Computed values

We ran r2SCAN on HSE06 geometries on a Sr–Si defect pair (Sr<sub>Hf</sub>–Si<sub>Hf</sub>) in m-hafnium dioxide (charge -1, spin 1/2, about C1 symmetry, nucleus: O with 1 O at 2.08 Å and 3 Hf at 2.10 to 2.16 Å, with the most spin) (remark: this charge is never the stable one) and found that its quadrupole coupling eQVzz/h of ¹⁷O is -6.50 MHz and its net spin on the atom (in its Voronoi cell) is 0.487 electrons.